Calculated properties

With DFT-r2SCAN, we obtain for an In atom (bonded to 6 O at 2.05 to 2.32 Å) in amorphous In-Ga oxide (In:Ga = 2:1) (defect-free, quenched sample 4) (remark: such values missed their lab check, which had only other elements; a learned potential made the glass) a C_Q (e²qQ/h) of ¹¹⁵In of -195 MHz and an electric-field-gradient (EFG) asymmetry η of 0.63.
With scalar-relativistic r2SCAN, we obtain for an isolated neutral Hf–Tl atom pair (lowest electronic state found, the interaction energy over the bare nuclei's repulsion) (remark: not checked against measurements; lacks spin-orbit coupling, which matters here) a screening function φ(2 Å) of 0.000108, a screening function φ(2.2 Å) of 3.07e-05, a screening function φ(2.4 Å) of -1.32e-05 and a screening function φ(2.6 Å) of -3.65e-05.
Calculations on an O atom (bonded to 3 Ga; 3.00 Å from the defect) at an O vacancy holding one H (charge +1; as H on metal; the missing O was bonded to 1 In and 2 Ga; nearest metals Ga at 1.9 Å, In at 2.3 Å, Ga at 2.5 Å, Ga at 2.8 Å and Ga at 3.5 Å) in a-InGaO (In:Ga = 1:2) with LAK on r2SCAN geometries (remark: such values missed their lab check; a learned potential made the glass) yield a ¹⁷O quadrupolar coupling constant C_Q of 5.50 MHz.
Calculations on Bi on Ge's site next to a vacancy of Ge in diamond-cubic Ge in Fd-3m (at the measured lattice, charge -2, spin 1/2, about Cs symmetry, nucleus: Ge with 4 Ge at 2.46 to 2.52 Å, 2.52 Å from the atom with the most spin, mean of 2 alike) with DFT-HSE06 (remark: probably depends on the cell's size; sensitive to the k-mesh) yield a Voronoi atomic spin population ρ of 0.056 electrons, a s-orbital spin population in the atom's PAW sphere of 0.005 electrons, an integrated p spin density inside the atomic PAW sphere of 0.028 electrons and an integrated d spin density inside the atomic PAW sphere of 0.002 electrons.
With r2SCAN+rVV10, we obtain for the band of the bend of OH bonded to two Hf (the higher in wavenumber of 2 such; one mode per cell) at the reacting site after the step O-H* + MoF6 → O-MoF5* + HF on hydroxylated (1̄11) face of monoclinic-phase HfO₂ with singly coordinated OH at 2.3 nm⁻² and bridging OH at 2.3 nm⁻² (1.3 nm² cell) (remark: not checked against measurements; other bonds also changed, which the equation doesn't show; the product may have lower forms) an IR band intensity per simulation cell (electric field along the surface normal) of 2.1 km/mol.
Calculations on boron-assisted abstraction MoF₆* + B* → MoF₅* + BF* on Mo(110) precovered with 23.2 B per nm² (1.12 nm² cell) with harmonic transition-state theory on r2SCAN+rVV10//rev-vdW-DF2 (remark: the same calculation in rev-vdW-DF2 missed its lab check on clean surfaces' barriers; the path's real top is probably higher; only an estimate, as no saddle converged) yield a log10 k_fwd (s⁻¹ per site, unit coverages) at 200 °C of 8.9, a log10 k_fwd (s⁻¹ per site, unit coverages) at 300 °C of 9.7 and a log10 k_fwd (s⁻¹ per site, unit coverages) at 400 °C of 10.3.
With DFT (LDA), we obtain for cerium-doped wurtzite ZnO (2.08% of the cation sites) with 2.08% compensating cation vacancies (stress-free, one quasi-random Zn46CeO48 cell, single domain) (remark: the same calculation in r2SCAN+rVV10 missed its lab check) a d33 of 11.6 pm/V, a d31 of -5.6 pm/V, a d15 of -11.2 pm/V and a d33,f of a substrate-clamped film along the c axis of 6.19 pm/V.
With DD-PBE0 on HSE06 geometries, we obtain for a Fe-for-Ga substitution (Fe_Ga) in beta-Ga₂O₃ in C2/m (charge -1, spin 2, on the Ga site with 6 O at a mean 2.00 Å, about Cs symmetry, nucleus: Ga with 4 O at 1.80 to 1.88 Å, 3.28 Å from the atom with the most spin, mean of 2 alike) (remark: rough, as it's sensitive to the k-mesh; the isotropic part lacks core polarization) a Fermi contact term for ⁶⁹Ga of 2.05 MHz and an anisotropic part (A∥ − a_iso)/2 of the ⁶⁹Ga hyperfine interaction of 0.46 MHz.
With HISS, we obtain for oxygen vacancy (V_O) in amorphous gallium zinc oxide with Ga:Zn = 1:2 (Fermi level at the conduction band minimum, against ½O2) (remark: a learned potential made the glass; not checked against measurements) a site-to-site variation (standard deviation) of ΔHf for the defect with charge +2 of 0.67 eV.
Calculations on the reaction WF5* → WF4* + F* (further dissociation; following WF6 → WF5* + F*; the grafted W is bonded to three O of the surface) on bare α-Al2O3(0001) (1.37 nm² cell) with RPBE//r2SCAN+rVV10 (remark: not checked against measurements; the starting surface has a lower form) yield an energy of the products relative to the reactants of -0.70 eV and an energy of reaction to the product, lowest-energy site found of -1.54 eV.
With harmonic transition-state theory on rev-vdW-DF2, we obtain for the reaction Rh(Cp)* → Rh(cyclo[CCHCHCHCH])* + H* on Al/Rh-terminated RhAl(110) precovered with 3.0 Cl per nm² (1.01 nm² cell) (remark: this method missed its lab check on clean surfaces' barriers) a log₁₀ of the forward rate constant kf (s⁻¹) at 200 °C of -0.5, a log₁₀ of the forward rate constant kf (s⁻¹) at 300 °C of 1.8, a log₁₀ of the forward rate constant kf (s⁻¹) at 400 °C of 3.4 and a log10 of the reverse rate coefficient in s⁻¹ per surface site at 300 °C, for unit coverages of the reacting species of 4.4.
Calculations on gaseous YCl3(AsH3) (name: (arsine)trichloroyttrium) with binary-encounter-Bethe (BEB) theory on G0W0 levels//ωB97X-D3(BJ) (remark: not checked against measurements) yield an electron-impact ionization rate constant (Maxwellian EEDF, Te = 2 eV) of 4.7e-16 m³/s, an electron-impact ionization rate constant (Maxwellian EEDF, Te = 3 eV) of 4.3e-15 m³/s, an electron-impact ionization rate constant (Maxwellian EEDF, Te = 5 eV) of 3e-14 m³/s and an electron-impact ionization rate constant (Maxwellian EEDF, Te = 10 eV) of 1.5e-13 m³/s.
Calculations on a Zn atom (bonded to 4 O; 2.87 Å from the defect) at interstitial H (charge +1; as a hydroxyl; nearest metals Ga at 2.4 Å, Ga at 2.4 Å, Ga at 2.8 Å, Zn at 2.9 Å and Ga at 3.0 Å) in amorphous 1:4:1 indium-gallium-zinc oxide with LAK on r2SCAN geometries (remark: such values missed their lab check; a learned potential made the glass) yield a ⁶⁷Zn quadrupolar coupling constant C_Q of 25.6 MHz.
Calculations on Sr on Al's site in InAl7N8 in Cm (an ordered alloy, on the 2a site with 4 N neighbours at a mean 1.91 Å) with DFT-r2SCAN (remark: the spin is unsure) yield a N_unpaired (q = 0) of 1 and a N_unpaired (q = -1) of 0.0.
With DFT-r2SCAN, we obtain for C on As's site next to Te on As's site in zinc-blende AlAs in F-43m (charge 0, atom: Te with 4 Al at 2.67 to 2.77 Å, part of the defect) a QTAIM atomic charge of Te in the ground state of -1.41 e.
With ωB97M-V//r2SCAN+rVV10, we obtain for the etch step CF4(g) → CF3 (on 1 O and 1 Sr) + F (on 4 Sr and 1 Ti), with the surface's Ti-O, Sr-O and Sr-O parted (CF4 breaking its C-F bond) on tetragonal SrTiO₃(001) exposing a bare SrO surface plane (1.21 nm² cell) (remark: not checked against measurements) an E_ads of the reactant prior to reaction (more negative = stronger binding) of -0.29 eV and a reaction energy from the separated reactants to the product of -3.35 eV.